an SnS-type monolayer of SnTe, at +2% strain along the armchair axis with the other axis held, uniform polarization reversal at fixed lattice, s is the path length over all atoms
functional: r2SCAN+rVV10
remark: not checked against measurements
polar displacement of the metal atoms along the armchair direction at s = 0.06 Å: 0.25 angstrom
polar displacement of the metal atoms along the armchair direction at s = 0.14 Å: 0.20 angstrom
polar displacement of the metal atoms along the armchair direction at s = 0.21 Å: 0.14 angstrom
polar displacement of the metal atoms along the armchair direction at s = 0.29 Å: 0.08 angstrom
polar displacement of the metal atoms along the armchair direction at s = 0.37 Å: 0.00 angstrom